Simulation summary

| formula | symmetry | case | method | density of states within about 0.2 eV of the Fermi level [states/eV per atom] |
|---|---|---|---|---|
| MgLa2 | Cmcm | - | HSE12s | 1.026 |
| ZrCr6Ge6 | P6/mmm | (10-11) surface, 3.8 Å film | r2SCAN+rVV10 | 0.468 |